DFT results

| compound | symmetry | case | theory | remark | specific surface energy [J/m^2] |
|---|---|---|---|---|---|
| SrB2C2 | I4/mcm, No. 140 | (100) slab, 10.8 Å thick film | GAM | - | 1.46 |
| rhombohedral Ni3Se2 | R32 | (10-10) surface, 10.3 Å film | LDA | doubtful: it includes the strain energy of another functional's geometry | 1.16 |
| MnFeSi | P-62m | (10-10) surface, 5.5 Å film | PET-OMat-S (machine-learned potential) | - | 2.30 |
| In3Au | Pmmn, No. 59 | (001) slab, 18.1 Å thick film | HSE06 | doubtful: it includes the strain energy of another functional's geometry | 0.44 |
| Ga5As4Sb | I-4m2, No. 119 | (100) slab, 8.1 Å thick film | LDA | doubtful: it includes the strain energy of another functional's geometry | 0.74 |
| Ni3CuAl2 | Cmmm | (100) surface, 5.2 Å film | HSE12s | doubtful: it includes the strain energy of another functional's geometry | 2.06 |
| Al2GaV5 | I4/mmm, No. 139 | (100) slab, 7.3 Å thick film | PET-OMat-S (machine-learned potential) | - | 1.88 |
| Sr2Ta2O7 | C2/m | (110) surface, 16.7 Å film | vdW-DF3-opt1 | doubtful: it includes the strain energy of another functional's geometry | 0.73 |
| Bi2Sr4O | I4mm, No. 107 | (100) slab, 12.4 Å thick film | vdW-DF3-opt2 | doubtful: it includes the strain energy of another functional's geometry | 0.80 |
| Cu2BeI4 | I-42m, No. 121 | (101) slab, 10.5 Å thick film | HSE06 | - | 0.07 |
| Cu3Au2Pt2 | P-1, No. 2 | (100) slab, 8.1 Å thick film | HSE06 | doubtful: it includes the strain energy of another functional's geometry | 1.50 |
| NaMnSi2O6 | C2/c | (001) surface, 10.4 Å film | r²SCAN | - | 1.34 |
| In3RuY2 | P63/mmc, No. 194 | (10-10) slab, 5.0 Å thick film | HSE06 | doubtful: it includes the strain energy of another functional's geometry | 1.09 |
| CaPdIn2 | Cmcm | (001) surface, 3.9 Å film | MACE-MPA-0 (machine-learned potential) | - | 0.88 |
| Zn3BeSe4 | I-42m, No. 121 | (100) slab, 11.0 Å thick film | HSE06 | - | 1.10 |
| Ga2CuAsSe2 | Cmc21, No. 36 | (010) slab, 10.3 Å thick film | HSE06 | - | 0.28 |
| SnSrRb2Te4 | I-42m, No. 121 | (001) slab, 19.9 Å thick film | r²SCAN+SOC | doubtful: it includes the strain energy of another functional's geometry | 0.47 |
| Ti5In4Al | P4/mmm | (101) surface, 8.7 Å film | HSE12s | doubtful: it includes the strain energy of another functional's geometry | 1.77 |
| Zn2CaSr3 | P4mm, No. 99 | (110) slab, 5.4 Å thick film | LDA | doubtful: it includes the strain energy of another functional's geometry | 0.76 |
| Ga5HfMg2 | I4/mmm, No. 139 | (100) slab, 6.0 Å thick film | HSE06 | doubtful: it includes the strain energy of another functional's geometry | 1.01 |
| Ba2CN2I2 | C2/m, No. 12 | (010) slab, 9.5 Å thick film | HSE06 | - | 0.20 |
| HgCd2O3 | R-3m, No. 166 | (11-20) slab, 6.8 Å thick film | MACE-MPA-0 (machine-learned potential) | - | 0.53 |
| Al6Cu5Ni | Cmmm, No. 65 | (010) slab, 6.2 Å thick film | MACE-MPA-0 (machine-learned potential) | - | 0.96 |
| Pt2NiCuAl6 | Cm | (010) surface, 8.3 Å film | r²SCAN+rVV10 | - | 1.75 |
| AuSbTe | C2/c | (110) surface, 4.2 Å film | PET-OMAD-S (machine-learned potential) | - | 0.21 |
| FeTa | Pm-3m, No. 221 | (110) slab, 10.7 Å thick film | HSE06 | doubtful: it includes the strain energy of another functional's geometry | 2.80 |
| In4Cu | P4/nbm, No. 125 | (001) slab, 17.3 Å thick film | MACE-MPA-0 (machine-learned potential) | - | 0.36 |
| BiAuSr | P63mc, No. 186 | (11-20) slab, 12.1 Å thick film | GGA-PBEsol | - | 0.67 |
| ScInS2 | P63/mmc | (11-20) surface, 5.5 Å film | r²SCAN | - | 0.68 |
| BaSi2 | C2/m | (010) surface, 6.3 Å film | GGA-PBEsol | - | 0.66 |
| AlBNP | P3m1, No. 156 | (11-20) slab, 9.5 Å thick film | TPSS | doubtful: it includes the strain energy of another functional's geometry | 1.26 |
| BNbO4 | F-43m, No. 216 | (110) slab, 13.4 Å thick film | LDA | doubtful: it includes the strain energy of another functional's geometry | 1.77 |